{"formula": "PtNi2B", "sg": "Cmcm", "case": "(001) surface, 10.5 Å film", "xc": "r2SCAN", "electron work function [eV]": 4.28}